According to RPBE + defect scattering theory, HfSi (Pnma, orthorhombic) (remark: not checked against measurements; only the initial slope, as a whole at.% may add far less; spin-orbit coupling would change it) has a residual resistivity per at.% of excess Hf (dilute limit, with Si vacancy as the compensating defect) of 186 μΩ cm.